Calculated properties

amorphous Ga-Zn oxide (Ga:Zn = 1:1), H atom (neighbours Ga at 1.56 Å (which has 3 O); nearest O at 2.40 and 2.72 Å) at an O vacancy with one H 3.2 Å away (charge 0; as H on metal; the missing O was bonded to 2 Ga and 1 Zn; the metals nearest to the vacant site are Ga at 1.6 Å, Zn at 1.7 Å, Zn at 2.6 Å, Ga at 3.1 Å and Ga at 3.2 Å) by HSE06 on r2SCAN geometries (remark: not checked against measurements; a learned potential made the glass; this form is never the stable one in HSE06) => isotropic part of the ¹H hyperfine tensor 49.7 MHz, smallest-magnitude principal value of the ¹H hyperfine tensor 46.9 MHz, ¹H hyperfine coupling tensor principal component (intermediate in magnitude) 47.5 MHz, largest-magnitude principal value of the ¹H hyperfine tensor 54.6 MHz